crystal & system & method & remark & ΔE$_{seg}$ of the lowest-energy segregation site vs. the most stable bulk Al site (negative = favourable) [eV] \\
\hline
H at the Σ11 STGB (boundary plane (113), tilt axis [1$\bar{1}$0]) in fcc Al & 1.08 solute atoms/nm² & r²SCAN & this method missed its lab check & -0.24 \\